DFT results

transition-state theory on r2SCAN+rVV10 run on single Mo atom adsorbed on the Au(111) surface at a biaxial tensile strain of 1.5% (remark: not checked against measurements; the prefactor is assumed, and may be tenfold off) finished: rate per path of exchange with a surface atom (25 °C) = 480 s⁻¹, rate per path of exchange with a surface atom (100 °C) = 41000 s⁻¹, rate per path of exchange with a surface atom (250 °C) = 6.5e+06 s⁻¹, rate per path of exchange with a surface atom (400 °C) = 1.1e+08 s⁻¹
transition-state theory on RPBE with r2SCAN+rVV10's prefactor run on Hf_1 on Pt(100) (remark: the same calculation in r2SCAN+rVV10 missed its lab check on barriers; the prefactor is assumed, and may be tenfold off) finished: rate per path of exchange with a surface atom (25 °C) = 57000 s⁻¹, rate per path of exchange with a surface atom (100 °C) = 2e+06 s⁻¹, rate per path of exchange with a surface atom (250 °C) = 1.1e+08 s⁻¹, rate per path of exchange with a surface atom (400 °C) = 1e+09 s⁻¹